DFT results

LiAl(SeO4)2 (C2/m, no. 12); r2SCAN with spin–orbit coupling; SOC-corrected r2SCAN band gap: 3.89 eV